Computed values

According to ωB97M-V//ωB97X-D3(BJ), gaseous CrF3 (name: chromium trifluoride) has a Cr 3d character of the excess-electron orbital in the relaxed anion of 69 %, a F 2p character of the excess-electron orbital in the relaxed anion of 25 %, a fraction of the excess-electron orbital not spanned by the occupied free-atom shells at the anion equilibrium geometry of 5 % and a √⟨r²⟩ of the excess-electron orbital at the anion's equilibrium structure of 1.2 Å.
At the ωB97M-V//ωB97X-D3(BJ) level, gaseous CrOF3 (name: trifluorooxochromium) shows a Cr 3d character of the excess-electron orbital in the relaxed anion of 63 %, a F 2p character of the excess-electron orbital in the relaxed anion of 19 %, an O 2p character of the excess-electron orbital in the relaxed anion of 12 %, a fraction of the excess-electron orbital not spanned by the occupied free-atom shells at the anion equilibrium geometry of 6 % and a √⟨r²⟩ of the excess-electron orbital at the anion's equilibrium structure of 1.1 Å.
According to ωB97M-V//ωB97X-D3(BJ), gaseous CrO2(OH) (name: hydroxodioxochromium) has a Cr 3d character of the excess-electron orbital in the relaxed anion of 55 %, an O 2p character of the excess-electron orbital in the relaxed anion of 39 %, a fraction of the excess-electron orbital not spanned by the occupied free-atom shells at the anion equilibrium geometry of 6 % and a √⟨r²⟩ of the excess-electron orbital at the anion's equilibrium structure of 1.3 Å.
According to ωB97M-V//ωB97X-D3(BJ), gaseous CrO2I2 (name: diiododioxochromium) has a Cr 3d character of the excess-electron orbital in the relaxed anion of 60 %, an I 5p character of the excess-electron orbital in the relaxed anion of 20 %, an O 2p character of the excess-electron orbital in the relaxed anion of 16 %, a fraction of the excess-electron orbital not spanned by the occupied free-atom shells at the anion equilibrium geometry of 4 % and a √⟨r²⟩ of the excess-electron orbital at the anion's equilibrium structure of 1.6 Å.
According to ωB97M-V//ωB97X-D3(BJ), gaseous CrO2F (name: fluorodioxochromium) has a Cr 3d character of the excess-electron orbital in the relaxed anion of 54 %, an O 2p character of the excess-electron orbital in the relaxed anion of 32 %, a F 2p character of the excess-electron orbital in the relaxed anion of 7 %, a fraction of the excess-electron orbital not spanned by the occupied free-atom shells at the anion equilibrium geometry of 6 % and a √⟨r²⟩ of the excess-electron orbital at the anion's equilibrium structure of 1.3 Å.